LAK on r2SCAN geometries gives β-Ga2O3 (C2/m) with V on 4.17% of the Ga sites (1.6×10²¹ cm⁻³) (periodic array of neutral dopants, site beside 6 O, at the undoped r2SCAN lattice, site symmetry m, no spin-orbit coupling) (remark: not checked against measurements) a vanadium character of the conduction band edge of 1.5 % and a conduction-band-edge spin splitting ΔEc (minority − majority) of 0.015 eV.